Calculated properties

r2SCAN's bands fitted to HSE06's (with spin-orbit coupling) predicts that Sr2CaGe2N2 [P21/m] has a band gap (+) or band overlap (−) of the band structure used, in HSE06 with SOC of -1.96 eV.